Compound; Symmetry; measured; Method; Formation energy [eV per atom]
alpha-MnS; Fm-3m; formation enthalpy = -1.108 eV/atom (alabandite, 298.15 K); DFT-r2SCAN; -1.08
orthorhombic lanthanum tantalate; Cmcm, #63; -; DFT-PBE; -3.21
orthorhombic LaOsC2; Amm2, #38; -; DFT-r2SCAN; -0.16
tetragonal CaPt4Pb2; I4/mcm, #140; -; DFT-r2SCAN; -0.41
ZrCu2Be3; Cmmm; -; DFT-r2SCAN; -0.21
NaP2N4H; P1; -; DFT-HSE06; -0.56
cubic LiYSn; F-43m, #216; -; DFT-r2SCAN; -0.57
monoclinic AlBSe3; Cc, #9; -; r²SCAN+rVV10; -0.53
monoclinic cesium tin trichloride; -; -; DFT-r2SCAN; -1.66
hexagonal SrPb2Cl6; P-62m, #189; -; r²SCAN+rVV10; -1.94
orthorhombic Cs2RbCaCl5; Pmc2_1, #26; -; r²SCAN+rVV10; -2.49
CsHoCdTe3; Cmcm; -; DFT-PBE; -1.09
LiTl(CO3)2; R-3; -; DFT-r2SCAN; -1.47
monoclinic Sr2CdSnS4; Pm, #6; -; DFT-r2SCAN; -1.49
CsBiF6; F-43m; -; DFT-r2SCAN; -2.36
orthorhombic CeGd2Au2; Pbam, #55; -; DFT-r2SCAN; -0.66